Computed values

1. BaCaCu4Si4 (space group Cmmm, #65): MACE-MPA-0 (machine-learned potential) ΔE_f -0.3 eV/atom
2. Ag4CaP2 (space group R-3m): vdW-DF-cx (remark: doubtful: it includes the strain energy of another functional's geometry) ΔE_f -0.3 eV/atom
3. CsLiHgSe2 (space group I-4m2, #119): LDA ΔE_f -1.0 eV/atom
4. ZrTi2InC (space group P4/mmm): r2SCAN+SOC ΔE_f -0.7 eV/atom
5. Ta2Nb2Mo3Pt (space group Pmmm, #47): LDA (remark: doubtful: it includes the strain energy of another functional's geometry) ΔE_f -0.2 eV/atom
6. Lu3Bi2SbO6 (space group C2/m, #12): optB86b-vdW (remark: doubtful: it includes the strain energy of another functional's geometry) ΔE_f -2.6 eV/atom
7. InGa3TlSb5 (space group R3m, #160): r2SCAN+rVV10+SOC ΔE_f -0.1 eV/atom
8. BNbO4 (space group F-43m, #216): RPA@r2SCAN ΔE_f -2.5 eV/atom
9. CdZnTe2 (space group Cm): LDA (remark: doubtful: it includes the strain energy of another functional's geometry) ΔE_f -0.3 eV/atom
10. ZrO2 (space group P42/nmc): r2SCAN+rVV10 (remark: doubtful: it includes the strain energy of another functional's geometry) ΔE_f -3.8 eV/atom; vs experimental value: ZrO2 (monoclinic, P21/c): formation enthalpy = -1100.6 kJ/mol (298 K)
11. Au4In7Cu (space group P-43m): MS-PBEl ΔE_f -0.2 eV/atom
12. V5Fe3 (space group Cmmm, #65): PET-OMat-S (machine-learned potential) ΔE_f -0.2 eV/atom
13. SrPbCu2As2 (space group P-3m1, #164): BEEF-vdW ΔE_f -0.4 eV/atom
14. cubic perovskite BaSiO3: r2SCAN ΔE_f -2.7 eV/atom; vs experimental value: BaSiO3 (P212121): formation enthalpy = -1618 kJ/mol, or -3.3539 eV/atom (298 K)
15. SrAl2O4 (space group Pnma, #62): PBEsol ΔE_f -3.0 eV/atom; vs experimental value: SrAl2O4 (SOL-A): formation enthalpy = -559.4 kcal/mol (298 K)
16. TiIrPtNi (space group Pmmm, #47): PBEsol ΔE_f -0.7 eV/atom